Simulation summary

Q: What does r2SCAN+rVV10 with HSE06 band edges give for a film of orthorhombic LaYO₃(100) on tetragonal CdSnAs₂(110)?
A: The valence band offset of LaYO₃ with respect to CdSnAs₂ is -2.50 eV and the conduction band offset of LaYO₃ with respect to CdSnAs₂ is 3.66 eV.

Task: estimate the r2SCAN+rVV10 with HSE06 band edges result for a film of tetragonal CuGaS₂(110) on cubic BaS(100).
Answer: valence band offset of CuGaS₂ with respect to BaS 0.91 eV and conduction band offset of CuGaS₂ with respect to BaS 0.03 eV

Q: What does r2SCAN+rVV10 with HSE06 band edges give for a film of rhombohedral ZnTiO₃(101̄4) on cubic HfO₂(110)?
A: The valence band offset of ZnTiO₃ with respect to HfO₂ is -0.74 eV and the conduction band offset of ZnTiO₃ with respect to HfO₂ is -1.41 eV.

Q: What does r2SCAN+rVV10 with HSE06 band edges give for a film of tetragonal Sr₃SiO₅(100) on trigonal La₂O₃(0001)?
A: The valence band offset of Sr₃SiO₅ with respect to La₂O₃ is 0.71 eV and the conduction band offset of Sr₃SiO₅ with respect to La₂O₃ is 1.05 eV.